With PBEsol, we obtain for the point defect V_Cu⁰ in cubic CuH₆SrTi [F4̄3m] (36 atoms per supercell) an electronic density of states near the Fermi level (within about 0.4 eV) of 0.590 states/eV per atom, a spin polarization near the Fermi level of 64.57 %, a total spin magnetic moment of the cell of 3.255 μ_B and a largest on-site spin moment of 0.630 μ_B.
With HSE06+D3(BJ), we obtain for a neutral Hf-on-Sn antisite (site 1 of 2) in HfSnS4 [P3m1] (48-atom cell) a theoretical widest gap in the density of states around EF of 1.440 eV and a theoretical occupied-unoccupied gap of 1.440 eV.
Calculations on the (001) facet of orthorhombic Cs₂H₂Pd [Pnnm] (slab thickness = 8.1 Å) with mTASK yield an ionisation energy of 2.3 eV.
Calculations on the (110) facet of tetragonal Au₂Yb [I4/mmm] (slab thickness = 12.9 Å) with LDA yield a workfunction of 3.8 eV.
With SevenNet-l3i5 (machine-learned potential), we obtain for the point defect In_Sb in orthorhombic AuSb [Pnma] (substitution level 1/16) a ΔE_sub of -0.4 eV.
Calculations on Ni6SiGe [Fm-3m] with r2SCAN yield an electronic density of states near the Fermi level (within about 0.4 eV) of 0.626 states/eV per atom, an isotropic shear modulus μ (Hill approximation) of 107.1 GPa, an E_Hill of 277.2 GPa, a ΔE_mix vs. Pm3̄m Ni₃Si and Pm3̄m Ni₃Ge of 5.963 meV atom⁻¹, a Poisson's ratio (Voigt–Reuss–Hill average) of 0.295 and a speed of sound (longitudinal, polycrystalline) of 6.479 km/s.
With PBEsol+DMFT, we obtain for tetragonal InLa₂Rh₂ [P4/mbm] a largest local d moment surviving at long times in the paramagnet of 0.045 μ_B, a maximum instantaneous local moment of a d shell of 1.173 μ_B and a quasi-particle mass in units of the bare band mass of 1.060.
With MS1, we obtain for monoclinic Pb₂SeSn₂Te₃ [C2/m] (remark: doubtful: it includes the strain energy of another functional's geometry) an E_f of -0.3 eV/atom.
With HSE06, we obtain for the (101) facet of tetragonal Ag₂ScY₃ [P4/mmm] (slab thickness = 17.0 Å) (remark: doubtful: it includes the strain energy of another functional's geometry) a surface energy per unit area of 1.1 J/m2.
Calculations on orthorhombic La₂Ni₃Pd₄ [Fmmm] with HSE06 yield a theoretical VBM–CBM gap of 0.0 eV.
Calculations on trigonal Au₂CuNi₃Sn₆ [P3̄m1] with LDA yield an electronic density of states near the Fermi level (within about 0.4 eV) of 0.445 states/eV per atom.
Calculations on the point defect V_Al⁰ (8-fold site) in cubic AlFe₂Si [Pm3̄m] (32-atom host supercell, chemical potentials taken from the elemental phases) with PET-OMat-S (machine-learned potential) yield a formation energy of 2.9 eV.
With PBEsol, we obtain for the (100) surface of NaAlSe2 [I4/mcm] (3.8 Å film) a surface energy per unit area of 0.2 J/m2.
With HSE06, we obtain for Heusler AlCu₂Sc (remark: doubtful: it includes the strain energy of another functional's geometry) an E_f of -0.4 eV/atom.
With r2SCAN, we obtain for monoclinic HfKO₃ [C2/c] a theoretical Eg^dir of 4.062 eV.
With PBEsol, we obtain for the (100) facet of monoclinic Sc₂Te [C2/m] (slab thickness = 22.5 Å) a mean NN distance of 2.923 Å, a slab thickness d between the centres of the outermost atoms of 20.27 Å and a shortest nearest-neighbor distance of 2.863 Å.